[DFT-r2SCAN] Cd3HgBi4As4 [P3m1]: average volume per atom = 26.9 A^3/atom
[DFT-r2SCAN] HfZrGe2O8 [I-4m2]: frequency of the lowest Γ-point optical mode (negative values denote imaginary frequencies) = 112.5 cm-1, isotropic average of the lattice thermal conductivity tensor at 300 K = 11.67 W m⁻¹ K⁻¹, 300 K lattice thermal conductivity (LTC) transverse to the c axis = 11.26 W m⁻¹ K⁻¹, lattice thermal conductivity κL along c at 300 K = 12.50 W m⁻¹ K⁻¹, directionally averaged lattice thermal conductivity at 300 K without isotope scattering = 11.78 W m⁻¹ K⁻¹